Calculated properties

With harmonic transition-state theory on RPBE//rev-vdW-DF2, we obtain for CCHCH2CHCCHCHC* → CCHCHCHCCHCHC* + H* on Pt(111) a base-10 logarithm of the forward reaction rate constant in s⁻¹ at 200 °C of 2.5, a base-10 logarithm of the forward reaction rate constant in s⁻¹ at 300 °C of 4.4, a base-10 logarithm of the forward reaction rate constant in s⁻¹ at 400 °C of 5.7 and a log10 of the reverse reaction rate per site in s⁻¹ at unit coverages and 300 °C of 5.2.

With harmonic transition-state theory on r2SCAN+rVV10//rev-vdW-DF2, we obtain for the reaction AlI* → Al* + I* on Al/Rh-terminated RhAl(110) precovered with 7.9 P per nm² (1.01 nm² cell) (remark: the same calculation in rev-vdW-DF2 missed its lab check on clean surfaces' barriers; the surface itself rearranges; the layer rearranges into a lower form than its reference; the layer has a lower arrangement that the search missed; counts from the reactant's rearranged layer; the search may have missed a lower arrangement of the layer) a base-10 logarithm of the forward reaction rate constant in s⁻¹ at 200 °C of -4.3, a base-10 logarithm of the forward reaction rate constant in s⁻¹ at 300 °C of -1.4 and a base-10 logarithm of the forward reaction rate constant in s⁻¹ at 400 °C of 0.6.